crystal, case, theory, remark, result
bare AlN(10-10), "ordered monolayer of the phosphonic acid C7H9O3P (R-PO(OH)2 → RPO3H* + H*, R = benzyl, H* on a surface anion)", r²SCAN+rVV10 on rev-vdW-DF2 geometries, "not checked against measurements; a small difference, which magnifies errors; at one density or more, protons moved, so the layer isn't quite the equation's product; at one density or more, the molecules pull a cation off the surface, and may etch it", differential reaction energy per molecule from 3.24 to 4.32 molecules/nm² (negative = favorable) -3.2 eV
reaction of F⁻ with SiH3-SiH3 in water breaking the Si-Si bond (cluster model of Si), "2 further explicit waters, etchant at 1 mol/L, associative path", PBE0-D3(BJ)/SMD//B3LYP-D4, this method missed its lab check, "Gibbs energy change ΔG for forming the prereaction complex from the separated reactants at 25 °C 32.2 kJ/mol; activation free energy from the separated reactants to the first transition state (Si–F bond formation) at 25 °C 47.3 kJ/mol; relative Gibbs energy of intermediate 1 (adduct, 25 °C, separated reactants = 0) 41.7 kJ/mol; relative free energy of the bond-cleaved second intermediate bearing a new group on its center (25 °C, sum of isolated reactants set to zero) 83.2 kJ/mol; relative free energy ΔG of the bond-cleaved intermediate Int3 bearing a new group on the centre at 25 °C (separated reactants taken as zero) 77.4 kJ/mol; G_rel of the 4th TS (H transfer, 25 °C, zero at separated reactants) 72.8 kJ/mol"